Simulation summary

SnSi2Ge3 (No. 156) by revPBE => average volume per atom 25.5 A^3/atom
Ti5SiC6 (No. 157) by DFT (r2SCAN) => average volume per atom 11.7 A^3/atom
InAlP2 (P3m1) by DFT (r2SCAN) => harmonic mean of the directional hole effective masses 0.337 m_e, arithmetic mean of the Voigt and Reuss shear moduli 41.24 GPa, Hill Young's modulus EH 105.3 GPa, stiffness matrix element C11 137.1 GPa, stiffness matrix element C12 54.27 GPa
MoWTe4 (No. 11) by DFT-PBEsol (remark: doubtful: it includes the strain energy of another functional's geometry) => E_form -0.12 eV per atom
WCr3O12 (Pm), +2.4% biaxial strain in the (001) plane by rev-vdW-DF2 => longest center-to-vertex distance in the Cr coordination polyhedron 1.591 Å, (001) out-of-plane strain -3.164 %
Nb2CP (No. 194) by DFT-PBEsol => lowest optical-branch frequency at the BZ center (negative for an imaginary mode) 125.4 cm^-1
MgZnTe2 (P3m1), +4.5% biaxial strain in the (11-20) plane, other dimensions held by DFT-PBEsol => strain energy 34.01 meV per atom, average of the two in-plane principal stresses (tension taken as positive) 3.646 GPa
HfSiO4 (No. 65) by LAK => theoretical band-gap energy 2.66 eV; vs experimental value: HfSiO4 (amorphous): band gap = 6.0 eV